DFT results

[r²SCAN + transition-state theory with a kT/h prefactor] three-coordinated Ge defect (2 × Ge, 1 × O neighbors) near the interface of Ge(001) with GeO2, 0.9 Å into the Ge from interface 1, total charge 0, reaction: Ge-F + H2O → Ge-OH + HF (remark: one path at one site in one model; not checked against measurements): base-10 logarithm of the zero-point-corrected forward rate in s⁻¹ at 125 °C = 3.8, base-10 logarithm of the zero-point-corrected forward rate in s⁻¹ at 400 °C = 7.8, log10 of the backward rate constant in s⁻¹, including ZPE correction, at 125 °C = 4.4, log10 of the backward rate constant in s⁻¹, including ZPE correction, at 400 °C = 8.1
[rev-vdW-DF2] surface reaction SiH3Cl* → SiH2Cl* + H* over CoSi(100) (Co/Si termination) at an iPr-amd coverage of 1.3 per nm², 1.56 nm² cell, iPr-amd: N,N'-diisopropylacetamidinate (remark: this method missed its lab check on clean surfaces' barriers): E_a of the reverse step, with the products adsorbed apart as the reference = 0.58 eV, transition-state level on the energy profile, with the gas-phase reactant as zero = -1.38 eV